Calculated properties

1. the Σ9 (114)[1-10] symmetric tilt grain boundary in fcc Cu, pulled along its normal at 0 K with the lateral lattice held, 54-site bicrystal 2.5 Å across at its narrowest with boundaries 12 Å apart, 450 eV cutoff, strain counted from the clean bicrystal's length, tension positive: r2SCAN meta-GGA (remark: a lower structure of the boundary may exist; the cell's two boundaries interact) normal stress σ<sub>n</sub> (ε = 0%) 0.7 GPa, normal stress σ<sub>n</sub> (ε = 3%) 5.9 GPa, normal stress σ<sub>n</sub> (ε = 6%) 9.7 GPa, normal stress σ<sub>n</sub> (ε = 9%) 12.3 GPa, normal stress σ<sub>n</sub> (ε = 12%) 14.5 GPa, normal stress σ<sub>n</sub> (ε = 15%) 15.6 GPa